Simulation summary

At the HISS level, the (110) surface plane of ZrTi2C3 [I4/mmm] (6.7 Å thick film) shows a work function of 4.1 eV.